* Mo(110)/ZrSi2(001) (bcc/C49) heterostructure, listed from the bottom up, matched at 12:3 surface cells, strained by up to 1.9%, each crystal's close-packed rows turned from the last one's by 17°: PBEsol (remark: the same calculation in r2SCAN missed its lab check; an idealized interface) W_ad of the Mo/ZrSi2 interface with Mo below 3.79 J/m^2
* coincidence interface of Ru(0001) with β-Si3N4(0001), matched at 25:3 surface cells, rotated by 30°, Si3N4 strained by 2.6% and 2.6%: r2SCAN+rVV10 (remark: the same calculation in r2SCAN missed its lab check; an idealized interface) work of adhesion, W_ad 3.16 J/m^2
* bcc W(110) / C11b MoSi2(110) junction, listed from the bottom up, matched at 10:4 surface cells, strained by up to 0.6%, each crystal's close-packed rows turned from the last one's by 4°: r2SCAN (remark: this method missed its lab check; an idealized interface) W_ad of the W/MoSi2 interface with W below 4.51 J/m^2
* 7-atomic-layer N-terminated rock-salt TaN(111) interlayer between two C11b-type MoSi2(110) slabs, listed from the bottom up, matched at 3:7:3 surface cells, strained by up to 3.3%, each crystal's close-packed rows turned from the last one's by 19° then 19°: PBEsol (remark: the same calculation in r2SCAN missed its lab check; an idealized interface) W_ad between TaN and the overlying MoSi2 1.59 J/m^2
* hcp Ru(0001) / Ta-terminated CuAl2-type Ta2Si(110) junction, listed from the bottom up, matched at 13:4 surface cells, strained by up to 1.8%, each crystal's close-packed rows turned from the last one's by 15°: RPBE (remark: the same calculation in r2SCAN missed its lab check; an idealized interface; a lower structure may exist) W_ad of the Ru/Ta2Si interface with Ru below 3.70 J/m^2
* hcp Ru(0001) / 7 atomic planes of Ta-terminated rock-salt TaN(111) / 3 atomic planes of hcp Ru(0001) / fcc Cu(111) junction, listed from the bottom up, matched at 12:9:12:13 surface cells, strained by up to 1.4%, each crystal's close-packed rows turned from the last one's by 30° then 30° then 16°: PBEsol (remark: the same calculation in r2SCAN missed its lab check; an idealized interface; a lower structure may exist) interfacial work of adhesion between TaN and the underlying Ru 6.04 J/m^2, work of adhesion (between the TaN and the Ru) 5.93 J/m², thermodynamic work of adhesion, Ru/upper Cu interface 3.62 J/m^2
* bcc Mo(110) / 3 atomic planes of Ta-terminated rock-salt TaN(111) / fcc Cu(111) junction, listed from the bottom up, matched at 10:9:12 surface cells, strained by up to 3.8%, each crystal's close-packed rows turned from the last one's by 0° then 29°: r2SCAN (remark: this method missed its lab check; an idealized interface) interfacial work of adhesion between TaN and the underlying Mo 6.01 J/m^2, work of adhesion between the TaN and the upper Cu 3.96 J/m^2
* Si-terminated fluorite CoSi2(111) / CsCl-type RhAl(110) junction, listed from the bottom up, strained by up to 2%, each crystal's close-packed rows turned from the last one's by 9°: r2SCAN (remark: this method missed its lab check; an idealized interface) work of adhesion (W_adh) between the lower CoSi2 slab and the upper RhAl slab 2.60 J/m^2
* the rock-salt TaC(001) / bcc Mo(110) junction, listed from the bottom up, matched at 5:7 surface cells, strained by up to 0.6%, each crystal's close-packed rows turned from the last one's by 9°: r2SCAN (remark: this method missed its lab check; an idealized interface) work of adhesion (W_adh) between the lower TaC slab and the upper molybdenum slab 3.21 J/m^2
* fcc Cu(111) / Al-terminated θ-CuAl2(110) junction, listed from the bottom up, matched at 4:1 surface cells, strained by up to 2.7%, each crystal's close-packed rows turned from the last one's by 28°: PBEsol (remark: the same calculation in r2SCAN missed its lab check; an idealized interface) W_ad of the Cu/CuAl2 interface with Cu below 2.59 J/m^2
* hcp/bcc Ti(0001)/Mo(110) heterointerface, listed from the bottom up, matched at 14:15 surface cells, strained by up to 0.7%, close-packed rows parallel: RPBE (remark: the same calculation in r2SCAN missed its lab check; an idealized interface) Ti/Mo work of adhesion, Ti lower and Mo upper 4.30 J/m^2
* fcc Rh(111) / Mo-terminated A15 Mo3Al(001) junction, listed from the bottom up, matched at 15:4 surface cells, strained by up to 2.1%, each crystal's close-packed rows turned from the last one's by 14°: RPBE (remark: the same calculation in r2SCAN missed its lab check; an idealized interface) W_ad of the Rh/Mo3Al interface with Rh below 4.16 J/m^2
* bcc Mo(110) / bcc W(110) junction, the lowest in energy of 3 small samples, listed from the bottom up, strained by up to 0.3%, close-packed rows parallel, with about 25% of the atoms exchanged at random between the two interfacial planes: RPBE (remark: the same calculation in r2SCAN missed its lab check; the mixing is imposed, and needn't be stable) interfacial work of adhesion between the Mo underlayer and the W overlayer, with the demixing contribution included 5.78 J/m^2
* fcc Cu(111) / L10 TiAl(101) junction, listed from the bottom up, matched at 18:7 surface cells, strained by up to 1%, each crystal's close-packed rows turned from the last one's by 19°: PBEsol (remark: the same calculation in r2SCAN missed its lab check; an idealized interface) W_ad of the Cu/TiAl interface with Cu below 3.14 J/m^2
* bcc Mo(110) / 6 atomic planes of O-terminated monoclinic MoO2(010) / bcc Mo(110) junction, listed from the bottom up, matched at 12:3:12 surface cells, strained by up to 2.8%, each crystal's close-packed rows turned from the last one's by 12° then 12°: r2SCAN (remark: this method missed its lab check; an idealized interface; a layer is distorted or partly rebuilt; it has moments that may be an artifact; a lower structure may exist) work of adhesion between the MoO2 and the upper Mo 3.17 J/m^2
* hcp Ru(0001) interlayer of 4 atomic planes between fcc Rh(111) leads, listed from the bottom up, strained by up to 0.4%, close-packed rows parallel, the two leads twinned: r2SCAN (remark: this method missed its lab check; an idealized interface; it has moments that may be an artifact) thermodynamic work of adhesion, Ru/upper Rh interface 5.09 J/m^2
* Ta (bcc)/Al (fcc) heterojunction with (110)/(111) interface planes, listed from the bottom up, matched at 5:6 surface cells, strained by up to 2.3%, each crystal's close-packed rows turned from the last one's by 19°: RPBE (remark: the same calculation in r2SCAN missed its lab check; an idealized interface) Ta/Al work of adhesion, Ta lower and Al upper 2.98 J/m^2
* D022 Al3Ti(112) / 4 atomic planes of hcp Ru(0001) / D022 Al3Ti(112) junction, listed from the bottom up, matched at 3:13:3 surface cells, strained by up to 2.6%, each crystal's close-packed rows turned from the last one's by 19° then 19°, the two leads twinned: r2SCAN (remark: this method missed its lab check; an idealized interface; it has moments that may be an artifact) adhesion energy W_ad between the Ru film and the top Al3Ti 4.10 J/m^2
* coincidence interface of RuAl(110) with Si-terminated 3C-SiC(111), matched at 13:20 surface cells, rotated by 16.1°, SiC strained by 0.8% and -1.3%: RPBE (remark: the same calculation in r2SCAN missed its lab check; an idealized interface; its electronic or magnetic state is unsure) work of adhesion, W_ad 3.31 J/m^2
* the bcc W(110) / 1 atomic plane of hcp Ti(0001) / bcc W(110) junction, listed from the bottom up, matched at 15:14:15 surface cells, strained by up to 1.3%, close-packed rows parallel: PBEsol (remark: the same calculation in r2SCAN missed its lab check; an idealized interface; a layer is distorted or partly rebuilt) thermodynamic work of adhesion, Ti/upper W interface 5.65 J/m^2
* hcp Ru(0001) / 3 atomic planes of O-terminated rutile RuO2(100) / hcp Ru(0001) junction, listed from the bottom up, matched at 12:5:12 surface cells, strained by up to 3%, close-packed rows parallel: RPBE (remark: the same calculation in r2SCAN missed its lab check; an idealized interface; a layer is distorted or partly rebuilt; a lower structure may exist) work of adhesion between the RuO2 and the upper Ru 3.37 J/m^2
* coincidence interface of Cu(111) with W(110), matched at 10:8 surface cells, rotated by 5.3°, W strained by -0.3% and -2.3%: r2SCAN (remark: this method missed its lab check; an idealized interface) work of adhesion, W_ad 3.78 J/m^2
* Os2Al3-type Ru2Al3(110) on both sides of 7 atomic planes of Ta-terminated rock-salt TaN(111), listed from the bottom up, matched at 4:15:4 surface cells, strained by up to 3.2%, each crystal's close-packed rows turned from the last one's by 11° then 11°: PBEsol (remark: the same calculation in r2SCAN missed its lab check; an idealized interface) W_ad between TaN and the overlying Ru2Al3 4.76 J/m^2
* fcc Cu(111) / fcc Ir(111) interface, listed from the bottom up, coherent, strained by up to 3.8%, close-packed rows parallel: RPBE (remark: the same calculation in r2SCAN missed its lab check; an idealized interface) Cu/Ir work of adhesion, Cu lower and Ir upper 2.94 J/m^2
* FCC Cu (111) / I4/mmm Al4Ca (100) heterostructure, listed from the bottom up, matched at 26:3 surface cells, strained by up to 2%, each crystal's close-packed rows turned from the last one's by 8°: PBEsol (remark: the same calculation in r2SCAN missed its lab check; an idealized interface) W_ad of the Cu/Al4Ca interface with Cu below 2.37 J/m^2
* the C11b MoSi2(110) / 7 atomic planes of Ti-terminated rock-salt TiN(111) / C11b MoSi2(110) junction, listed from the bottom up, matched at 3:7:3 surface cells, strained by up to 0.8%, each crystal's close-packed rows turned from the last one's by 19° then 19°: PBEsol (remark: the same calculation in r2SCAN missed its lab check; an idealized interface) W_ad between TiN and the overlying MoSi2 4.57 J/m^2
* the hcp Ru(0001) / C2/m CuAl(010) junction, listed from the bottom up, matched at 11:1 surface cells, strained by up to 2.7%, each crystal's close-packed rows turned from the last one's by 5°: RPBE (remark: the same calculation in r2SCAN missed its lab check; an idealized interface; a lower structure may exist) W_ad of the Ru/CuAl interface with Ru below 3.44 J/m^2
* coincidence interface of Cu(111) with Ti(0001), matched at 4:3 surface cells, rotated by 30°, Ti strained by -0.6% and -0.6%: r2SCAN (remark: this method missed its lab check; an idealized interface) work of adhesion, W_ad 3.37 J/m^2
* Ru(0001) under a methylated silica monolayer that faces it with 4 hydroxyl groups per Si8O12 cell, a model of a low-k dielectric: r2SCAN+rVV10 (remark: not checked against measurements; an idealized interface) work of adhesion, W_ad 0.39 J/m^2
* coincidence interface of Ru(0001) with two sheets of graphene, matched at 13:16 surface cells, rotated by 13.9°, graphene strained by -1% and -1%: r2SCAN (remark: this method missed its lab check; an idealized interface; a lower structure may exist) work of adhesion, W_ad 0.11 J/m^2
* coincidence interface of Rh(111) with Al-terminated α-Al2O3(0001), matched at 3:1 surface cells, rotated by 30°, Al2O3 strained by -2.2% and -2.2%: r2SCAN (remark: this method missed its lab check; an idealized interface) work of adhesion, W_ad 1.43 J/m^2
* interface of hexagonal close-packed titanium (0001) with face-centered cubic aluminum (111), listed from the bottom up, strained by up to 2%, close-packed rows parallel: PBEsol (remark: the same calculation in r2SCAN missed its lab check; an idealized interface) Ti/Al work of adhesion, Ti lower and Al upper 3.82 J/m^2